Simulation summary

a tetragonal PbTiO3(001) film (space group P4mm) between two short-circuited SrO-terminated SrMoO3(001) electrodes (17 cation planes thick, ending in TiO2, cubic perovskite SrMoO3 strained to fit the film, abrupt single-domain model) was studied in r2SCAN+rVV10 (remark: not checked against measurements), where its second in-plane principal strain ε2 of the electrode lattice-matched to the film (tension positive) equals -2.6 % and its highest eigenvalue of the in-plane strain tensor of the electrode matched to the film (tension positive) equals -2.6 %.

a wurtzite Al0.67Sc0.33N(0001) thin-film capacitor with its top and bottom Pt(111) electrodes shorted together (8 cation planes thick, ordered alloy with zigzag chains of the rarer cation, fcc Pt strained to fit the film, abrupt single-domain model) was studied in r2SCAN+rVV10 (remark: not checked against measurements), where its second in-plane principal strain ε2 of the electrode lattice-matched to the film (tension positive) equals 1.3 % and its highest eigenvalue of the in-plane strain tensor of the electrode matched to the film (tension positive) equals 1.8 %.

Within r2SCAN+rVV10, a shorted capacitor of polar (Pca21) Hf0.5Zr0.5O2 (001) between Cu(111) electrodes (8 cation planes thick, ordered alloy, fcc Cu strained to fit the film, abrupt single-domain model, polarization counted from cubic fluorite) (remark: not checked against measurements) is found to have a second in-plane principal strain ε2 of the electrode lattice-matched to the film (tension positive) of -4.8 % and a highest eigenvalue of the in-plane strain tensor of the electrode matched to the film (tension positive) of 0.7 %.

a wurtzite GaN(0001) film sandwiched between N-terminated NbN(111) electrodes under short-circuit conditions (8 cation planes thick, rock-salt NbN strained to fit the film, abrupt single-domain model) was studied in r2SCAN+rVV10 (remark: not checked against measurements), where its second in-plane principal strain ε2 of the electrode lattice-matched to the film (tension positive) equals 2.2 % and its highest eigenvalue of the in-plane strain tensor of the electrode matched to the film (tension positive) equals 2.2 %.

a shorted capacitor of tetragonal (P4mm) BaTiO3 (001) between NiO2-ended LaNiO3(001) electrodes (17 cation planes thick, ending in BaO, cubic perovskite LaNiO3 strained to fit the film, abrupt single-domain model) was studied in r2SCAN+rVV10 (remark: not checked against measurements), where its second in-plane principal strain ε2 of the electrode lattice-matched to the film (tension positive) equals 4.5 % and its highest eigenvalue of the in-plane strain tensor of the electrode matched to the film (tension positive) equals 4.5 %.

wurtzite AlN(0001) sandwiched between short-circuited Ti(0001) electrodes (8 cation planes thick, hcp Ti strained to fit the film, single domain) was studied in r2SCAN+rVV10 (remark: not checked against measurements), where its second in-plane principal strain ε2 of the electrode lattice-matched to the film (tension positive) equals 5.9 % and its highest eigenvalue of the in-plane strain tensor of the electrode matched to the film (tension positive) equals 5.9 %.